Q: What does LDA give for In3S4 in Cmmm?
A: The theoretical band gap is 0.00 eV.

Q: What does HSE06 give for Ni2MnFe in C2?
A: The theoretical band gap is 0.00 eV.